{"compound": "NbSeI", "space_group": "R3m", "method": "HSE06", "calculated minimum direct band gap [eV]": 1.33}